At the r2SCAN+rVV10 level, GeSi2As3 [#12] shows an average partial charge on germanium by Bader partitioning of 0.32 e, an average partial charge on silicon by Bader partitioning of 0.84 e and an average partial charge on arsenic by Bader partitioning of -0.66 e.
At the r2SCAN level, Ba2SrZn3 [#123] shows an average partial charge on barium by Bader partitioning of 1.03 e, an average partial charge on strontium by Bader partitioning of 1.24 e and an average partial charge on zinc by Bader partitioning of -1.10 e.
According to r2SCAN, LaPd4As2 [Cmmm] has an average partial charge on lanthanum by Bader partitioning of 1.68 e, an average partial charge on palladium by Bader partitioning of -0.28 e and an average partial charge on arsenic by Bader partitioning of -0.28 e.
According to r2SCAN, ordered Hf1.5Ti1.5In [#47] has an average partial charge on hafnium by Bader partitioning of 0.35 e, an average partial charge on titanium by Bader partitioning of 0.60 e and an average partial charge on indium by Bader partitioning of -1.43 e.
According to r2SCAN, La2PtCu2 [#12] has an average partial charge on lanthanum by Bader partitioning of 1.42 e, an average partial charge on platinum by Bader partitioning of -1.47 e and an average partial charge on copper by Bader partitioning of -0.68 e.
At the r2SCAN level, La5ScAg4 [#123] shows an average partial charge on lanthanum by Bader partitioning of 1.12 e, an average partial charge on scandium by Bader partitioning of -0.25 e and an average partial charge on silver by Bader partitioning of -1.34 e.
According to r2SCAN, Ca7TaSi2N9 [#11] has an average partial charge on calcium by Bader partitioning of 1.48 e, an average partial charge on tantalum by Bader partitioning of 2.38 e, an average partial charge on silicon by Bader partitioning of 3.10 e and an average partial charge on nitrogen by Bader partitioning of -2.10 e.
According to r2SCAN, Pd6Pt3Al [#11] has an average partial charge on palladium by Bader partitioning of -0.25 e, an average partial charge on platinum by Bader partitioning of -0.17 e and an average partial charge on aluminum by Bader partitioning of 1.99 e.